Simulation summary

With HISS, we obtain for Fe5Ni [P4/mmm] (+3% uniaxial deformation along [001], cell otherwise fixed) (remark: not the ground state; doubtful: the cells may be in different spin or electronic states, so their differences needn't come from the stated change) a net magnetic moment of 2.67 μB per atom.
With HSE, we obtain for ZrTiMoLi [F-43m] a calculated band gap of 0.00 eV.